First-principles data

| crystal | symmetry | system | theory | remark | result | lab value |
|---|---|---|---|---|---|---|
| Co3Si | P63/mmc, No. 194 | chromium at the cobalt position (Cr_Co), 1/18 substitution | HSE | doubtful: the cells may be in different spin or electronic states, so their differences needn't come from the stated change | electronic DOS in a window of about ±0.4 eV centered on the Fermi energy 0.264 states/eV per atom | - |
| MgPd6Ag5 | Cmmm | (010) surface, 12.0 Å film | r²SCAN | - | average distance from each atom to its closest neighbor 2.759 Å; film thickness (nucleus to nucleus) 10.33 Å; smallest interatomic separation 2.684 Å | - |
| B8 BaO | - | (11-20) face, 7.5 Å thick film | HSE | - | VBM depth below vacuum 2.5 eV | BaO (Fm-3m): ionisation energy 5 eV (photoemission threshold) |
| Rh8Nb | I4/mmm, No. 139 | - | MACE-MPA-0 (machine-learned potential) | - | frequency of the lowest Γ-point optical mode (negative values denote imaginary frequencies) 124.2 cm⁻¹ | - |
| Zr2O | - | (010) film, thickness ≈ 8 Å, Hf substituted for the outermost Zr | LDA | - | WF 4.2 eV | - |
| Al2B5N7 | Cm | neutral N vacancy (site 4 of 4), 42-atom cell, from the pure elements | r2SCAN+rVV10 | doubtful: it includes the strain energy of another functional's geometry | formation energy 7.8 eV | - |
| Ga4Co8NbTa3 | Pm-3m, No. 221 | - | BEEF-vdW | doubtful: it includes the strain energy of another functional's geometry | ΔHf -0.3 eV/atom | - |
| Bi2GaIn | C2/m, No. 12 | (110) face, 4.3 Å thick film | GGA-PBEsol | - | electronic DOS in a window of about ±0.2 eV centered on the Fermi energy 0.296 states/eV per atom | - |
| IrLi2Na2O4 | C2/m, No. 12 | (001) face, 6.0 Å thick film | GGA-PBEsol | - | highest spin moment of any atom 0.517 Bohr magnetons | - |
| Cd4Zn2S5Se | P3m1 | - | r²SCAN | - | lattice constant a 4.056 Å; lattice parameter c 20.17 Å | - |
| SnAgSc | P63mc, No. 186 | (10-10) face, 11.8 Å thick film | HSE | - | electronic DOS in a window of about ±0.2 eV centered on the Fermi energy 0.283 states/eV per atom | - |
| barite-type TlO4Cl | - | (001) face, 11.2 Å thick film | HISS | - | EA 2.1 eV | - |
| Fe7B3 | P63mc, No. 186 | - | HSE | - | electronic DOS in a window of about ±0.4 eV centered on the Fermi energy 0.249 states/eV per atom; spin polarisation of the electronic states near the Fermi level -33.97 %; highest spin moment of any atom 2.741 Bohr magnetons | - |
| SnGe4S2Se3 | R3m | - | MACE-MPA-0 (machine-learned potential) | - | incompressibility 33 GPa | - |
| Hf3Ti2C3N2 | R3m, No. 160 | neutral hydrogen at an interstitial site (H_i), 40-atom supercell, referenced to the pure elements | BEEF-vdW | doubtful: it includes the strain energy of another functional's geometry | formation energy 1.5 eV | - |
| IrMn2N | P-6m2, No. 187 | (11-20) face, 11.9 Å thick film | GGA-PBEsol | doubtful | WF 4.5 eV | - |